Calculated properties

compound, space group, system, method, result
Ga2AlInAsSb3, Cm, -, PET-OMat-S (machine-learned potential), formation energy -0.16 eV per atom
ZnHgS2, P-4m2, -, MACE-MPA-0 (machine-learned potential), volume 23.4 Å³ per atom
silicon-XII, -, "(11-20)-oriented surface, H-capped slab of thickness 7.0 Å", GGA-PBEsol, electron affinity 3.62 eV
InGaSSe, Cm, -, PET-OMAD-S+D3(BJ) (machine-learned potential), bulk modulus 38 GPa
CdZn2O3, R3, -, r²SCAN, volume 13.3 Å³ per atom
Al4As2PSb, Pm, -, SCAN, electron effective mass 0.29 electron masses
MnCoAl2, P4/mmm, "(110)-oriented surface, 4.0 Å thick film", GGA-PBEsol, density of states within about 0.2 eV of the Fermi level 0.932 states/eV per atom; spin polarisation near the Fermi level -15.11 %; largest spin moment on one atom 2.796 μB
EuPd2Si2, I4/mmm, "(100)-oriented surface, 4.2 Å thick film", PW91, calculated band gap 0.00 eV